Ga4NP2As (space group Cm) by r2SCAN meta-GGA → smallest first-neighbour distance of phosphorus 2.300 Å, first-shell P bond distance (max.) 2.373 Å